{"formula": "Ca6SnO8", "sg": "Fm-3m, no. 225", "xc": "Boltzmann equation in r2SCAN", "relative coherence contribution to the lattice thermal conductivity at 300 K (BTE, r2SCAN) [%]": 4.38, "max-to-min anisotropy ratio of the phonon thermal conductivity at 300 K from r²SCAN BTE calculations": 1.00, "300 K lattice thermal conductivity (LTC) in the lowest-κ direction from r2SCAN Boltzmann transport calculations [W m⁻¹ K⁻¹]": 8.66, "r2SCAN BTE mode-averaged phonon linewidth normalized by frequency at 300 K [%]": 1.66, "average lattice thermal conductivity at 300 K (r2SCAN) [W m⁻¹ K⁻¹]": 8.7}
{"formula": "Sr4TiN4", "sg": "P-1", "xc": "Boltzmann equation in r2SCAN", "relative coherence contribution to the lattice thermal conductivity at 300 K (BTE, r2SCAN) [%]": 13.06, "max-to-min anisotropy ratio of the phonon thermal conductivity at 300 K from r²SCAN BTE calculations": 1.20, "300 K lattice thermal conductivity (LTC) in the lowest-κ direction from r2SCAN Boltzmann transport calculations [W m⁻¹ K⁻¹]": 2.49, "r2SCAN BTE mode-averaged phonon linewidth normalized by frequency at 300 K [%]": 2.86, "average κ_L at 300 K (BTE, r2SCAN) [W m⁻¹ K⁻¹]": 2.71, "average lattice thermal conductivity at 300 K for a grain size of 50 nm (r2SCAN) [W m⁻¹ K⁻¹]": 1.7}